DFT results

BiMnO$_5$P (space group P2$_1$/c), (10$\bar{1}$) surface, O-terminated, with O, O and BiMn beneath by r²SCAN+U -> surface energy 0.60 J/m2
Ge5Te4Se (space group I4/mmm), (310) surface, ending in Ge5Te4Se over Ge5Te4Se by r²SCAN+rVV10 -> surface energy 0.38 J/m2
CrMnAs (space group P4/nmm), (100) surface, ending in CrMnAs over CrMnAs by DFT-r2SCAN -> surface energy 1.07 J/m2
Br$_4$Nb (space group C2/m), (20$\bar{1}$) surface, terminated by 3 Br, with Br beneath by r²SCAN+rVV10 -> surface energy 0.13 J/m2